- CuRh in P6₃/mmc, no. 194: r2SCAN+rVV10 electronic DOS in a window of about ±0.2 eV centered on the Fermi energy 1.119 states/eV per atom, average band velocity magnitude at EF 3.430 10⁵ m/s
- AlInP₂ in P6̄m2, no. 187: GGA-PBEsol (remark: doubtful) electronic DOS in a window of about ±0.2 eV centered on the Fermi energy 0.263 states/eV per atom